r²SCAN+U predicts that monoclinic LiVMoO4Cl (P21/m, #11) has an avg. Bader charge (Li) of 0.91 e, an avg. Bader charge (V) of 1.65 e, an avg. Bader charge (Mo) of 2.74 e, an avg. Bader charge (O) of -1.13 e and an avg. Bader charge (Cl) of -0.79 e.

DFT (r2SCAN) predicts that orthorhombic Ca4PdSn8 (Pmm2, #25) has an avg. Bader charge (Ca) of 1.36 e, an avg. Bader charge (Pd) of -1.01 e and an avg. Bader charge (Sn) of -0.55 e.

r²SCAN+U predicts that orthorhombic Cu2OCl2 (Fddd, #70) has an avg. Bader charge (Cu) of 1.10 e, an avg. Bader charge (O) of -1.11 e and an avg. Bader charge (Cl) of -0.54 e.

r²SCAN+U gives orthorhombic Mn2OF3 (Pnma, #62) an avg. Bader charge (Mn) of 1.79 e, an avg. Bader charge (O) of -1.17 e and an avg. Bader charge (F) of -0.80 e.